{"formula": "clean GaAs(001)-c(4×4)β surface", "case": "neutral Mg atom on Ga's site, 1.28 nm² cell", "xc": "HSE06-D3(BJ)//r2SCAN+rVV10", "remark": "r2SCAN+rVV10 missed its lab check; its electronic state is in doubt; may include the trapping of the dopant's carrier", "energy change on moving the solute from the ninth to the fifth atomic layer (negative if favourable) [eV]": -0.15, "segregation energy from the ninth to the seventh atomic layer (negative if favorable) [eV]": -0.03}